freestanding (001)-oriented monoclinic ZrO₂ (P21/c) thin film with a thickness of 6 cation layers, 2 × 1 lateral supercell, no passivation, Sr_Zr ×1 and V_O ×1 per 54 Å² cell, dopants in the outermost cation plane
functional: one-shot HSE06 on r2SCAN+rVV10 orbitals and geometries
remark: the same calculation in r2SCAN+rVV10 missed its lab check; the doped film is only metastable with the dopants in the middle
Sr segregation energy relative to the central layer of the film, negative for favorable segregation: -2.055 eV per Sr

slab model of the orthorhombic Pca21 Hf₀.₅Zr₀.₅O₂ (111) surface (free-standing, 6 cation layers), polar axis c, Hf and Zr in alternate planes, with 1 × (OH⁻ added on the positive face and H⁺ added on the negative face), doped with 1 Sr for Hf and 1 O vacancy per 45 Å² cell, dopants in the outermost cation layer at the polarization's negative face
functional: one-shot HSE06 on r2SCAN+rVV10 orbitals and geometries
remark: the same calculation in r2SCAN+rVV10 missed its lab check; includes a lasting rearrangement of the host; the doped film is only metastable with the dopants in the middle; includes a rearrangement of a face with the dopants in the middle
Sr segregation energy relative to the central layer of the film, negative for favorable segregation: -2.402 eV per Sr